Calculated properties

Q: What does LDA on r²SCAN+rVV10 geometries give for a free-standing (001) film of 6 cation layers cut from polar orthorhombic (Pca21) ZrO2 (polar axis c, 1×2 cell, with 2 × (OH⁻ added on the positive face and H⁺ added on the negative face), doped with 2 Al for Zr and 1 O vacancy per 53 Å² cell, dopants in the outermost cation layer at the polarization's negative face) (remark: not checked against measurements; includes a lasting rearrangement of the host)?
A: The E_sol(Al) w.r.t. α-Al₂O₃ and monoclinic ZrO₂ is 0.075 eV per Al.

Q: What does r²SCAN on r²SCAN+rVV10 geometries give for a vacuum-separated HfO₂ (100) slab containing 6 cation planes and constructed from the non-centrosymmetric orthorhombic structure (space group Pca2_1) (polar axis c, 1×2 cell, bare, doped with 2 Al for Hf and 1 O vacancy per 51 Å² cell, dopants in the middle layers) (remark: not checked against measurements; the doped film is only metastable)?
A: The E_sol(Al) w.r.t. α-Al₂O₃ and monoclinic HfO₂ is 1.136 eV per Al and the absolute change on doping in the vacuum-level difference between the two faces is 0.34 eV.